Simulation summary

compound  system  method  remark  ΔE_ads of the pre-reaction complex (negative when bound) [eV]
α-cristobalite SiO2(101) with 4.9 single silanols per nm²  reaction O-Ga(NMe2)2* + NH3 → O-Ga(NH2)(NMe2)* + HNMe2 (co-reactant's ligand exchange; following O-H* + Ga(NMe2)3 → O-Ga(NMe2)2* + HNMe2; the grafted Ga is bonded to one O and one OH of the surface), 1.63 nm² cell  RPBE//r2SCAN+rVV10  not checked against measurements; includes a rearrangement of the surface  -0.54